Simulation summary

sodium orthosilicate (#114) | r2SCAN | density: 2.78 g/cc | E_compound − E_competing phases: 50 meV/atom | crystal binding energy relative to isolated atoms: 4.49 eV/atom [lab value: Na4SiO4 (hexagonal): density = 2.5 g/cm³]
La₆As₂PF₆ (#162) | r2SCAN | density: 5.83 g/cc | E_compound − E_competing phases: 34 meV/atom | crystal binding energy relative to isolated atoms: 5.64 eV/atom | electronic density of states at the Fermi level N(E_F): 0.41 per eV per atom
dicalcium cuprate (#71) | r2SCAN | density: 4.28 g/cc | crystal binding energy relative to isolated atoms: 5.18 eV/atom [lab value: density = 4.21 g/cm³ (single crystal, X-ray density)]
Zn₄TeSeS₂ (#82) | r2SCAN | density: 4.93 g/cc | E_compound − E_competing phases: 31 meV/atom | crystal binding energy relative to isolated atoms: 2.89 eV/atom
SrCaEr₆Ir₁₄Si₁₄ (#99) | r2SCAN | density: 11.55 g/cc | E_compound − E_competing phases: 20 meV/atom | electronic density of states at the Fermi level N(E_F): 0.31 per eV per atom
CrPt₂ (#139) | r2SCAN | density: 16.83 g/cc | E_compound − E_competing phases: -31 meV/atom | crystal binding energy relative to isolated atoms: 5.36 eV/atom | electronic density of states at the Fermi level N(E_F): 0.56 per eV per atom
Ta₄MoFe (#123) | r2SCAN | density: 14.80 g/cc | E_compound − E_competing phases: 17 meV/atom | crystal binding energy relative to isolated atoms: 7.12 eV/atom | electronic density of states at the Fermi level N(E_F): 0.57 per eV per atom
mercury titanate (#14) | r2SCAN | density: 7.08 g/cc | crystal binding energy relative to isolated atoms: 4.83 eV/atom
CsLiZn₁₂Al₂ (#38) | r2SCAN+rVV10 | density: 5.70 g/cc | crystal binding energy relative to isolated atoms: 1.91 eV/atom | electronic density of states at the Fermi level N(E_F): 0.242 per eV per atom
SrMg₂N₂ (#164) | r2SCAN | density: 3.81 g/cc | E_compound − E_competing phases: -30 meV/atom | crystal binding energy relative to isolated atoms: 3.83 eV/atom
Ca₄PtO₆ (#167) | r2SCAN | density: 5.34 g/cc | E_compound − E_competing phases: 5 meV/atom | crystal binding energy relative to isolated atoms: 5.40 eV/atom
BaFeO2 (P42/mmc) | r2SCAN+U | density: 5.88 g/cc
Ag18AuHg3In6 (C2/m) | r2SCAN | density: 10.80 g/cc | E_compound − E_competing phases: 30 meV/atom | crystal binding energy relative to isolated atoms: 2.57 eV/atom | electronic density of states at the Fermi level N(E_F): 0.31 per eV per atom
Ge₁₂Si₁₂O₄₇Se (#1) | r2SCAN | density: 3.51 g/cc | E_compound − E_competing phases: 75 meV/atom | crystal binding energy relative to isolated atoms: 5.59 eV/atom
W₂CoIn (#63) | r2SCAN | density: 13.61 g/cc | E_compound − E_competing phases: 136 meV/atom | crystal binding energy relative to isolated atoms: 5.63 eV/atom | electronic density of states at the Fermi level N(E_F): 0.50 per eV per atom
Li₈Cd₄InSn₂SbTe₁₆ (#6) | r2SCAN+rVV10 | density: 4.72 g/cc | E_compound − E_competing phases: 61 meV/atom | crystal binding energy relative to isolated atoms: 2.81 eV/atom